Computed values

Calculations on monoclinic Cu$_{6}$AsSe$_{2}$ in C2/c, monoclinic with r²SCAN yield an electron occupation of the 3d subshell per copper atom of 9.7, an occupied Cu 3d band center relative to the Fermi level of -2.76 eV, an electron occupation of the 4s subshell per arsenic atom of 1.7, an occupied As 4s band center relative to the Fermi level of -11.82 eV, an electron occupation of the 4p subshell per arsenic atom of 4.2 and an occupied As 4p band center relative to the Fermi level of -4.02 eV.

Calculations on hexagonal Hf$_{4}$AlC$_{2}$N in P6$_{3}$/mmc, hexagonal with r²SCAN yield an electron occupation of the 2p subshell per nitrogen atom of 4.2 and an occupied N 2p band center relative to the Fermi level of -4.90 eV.